Computed values

| Formula | Case | Theory | Remark | Segregation energy from the film's middle (negative if favorable) [eV per Sr] |
|---|---|---|---|---|
| unsupported (001) nanosheet comprising 6 cationic layers of antipolar Pbca-Hf0.5Zr0.5O2 | indexed on a 10.0 × 5.2 × 5.1 Å cell, Hf and Zr in alternate planes, bare, doped with 1 Sr for Hf and 1 O vacancy per 53 Å² cell, dopants in the second cation layer | one-shot HSE06 on r2SCAN+rVV10 orbitals and geometries | the same calculation in r2SCAN+rVV10 missed its lab check; includes a lasting rearrangement of the host; the doped film is only metastable with the dopants in the middle; includes a rearrangement of a face with the dopants in the middle | -1.305 |